First-principles data

[DFT-r2SCAN] amorphous InGaZnO4, O atom (bonded to 2 In and 1 Ga; to 2 In and 2 Ga without the defect; 3.27 Å from the defect) at an O vacancy (charge +2; the missing O was bonded to 1 Ga and 3 Zn; nearest metals Zn at 2.1 Å, Zn at 2.6 Å, Zn at 2.7 Å, Ga at 2.9 Å and In at 3.5 Å) (remark: such values missed their lab check; a learned potential made the glass): quadrupole coupling C_Q of ¹⁷O = 4.43 MHz, field-gradient asymmetry η = 0.77